DFT results

[r²SCAN+rVV10] (101) surface of α-cristobalite SiO2 with 4.9 Q³ silanols per nm², reaction In-O-H* + ZrCl4 → In-O-ZrCl3* + HCl (next cycle's ligand exchange; following O-H* + InMe3 → O-InMe2* + CH4 and then O-InMe2* + H2O → O-InMe(OH)* + CH4 and then O-InMe(OH)* + H2O → O-In(OH)2* + CH4; the grafted In is bonded to one O and one OH of the surface), 1.63 nm² surface cell (remark: the starting surface has a lower form): ε_HOMO of the starting slab relative to the vacuum level = -7.62 eV, pre-reaction slab LUMO (vs. vacuum) = -2.60 eV, change in the slab's outward dipole per supercell on going from the initial surface to the saddle point = -0.65 e Å